DFT results

- S at the Σ5 (310)[001] symmetric tilt grain boundary in fcc Cu, one solute atom per 0.81 nm²: r²SCAN (remark: not checked against measurements) free-surface segregation energy from a substitutional site in bulk Cu (negative if bound) (solute at its most stable site on either fracture surface) -2.72 eV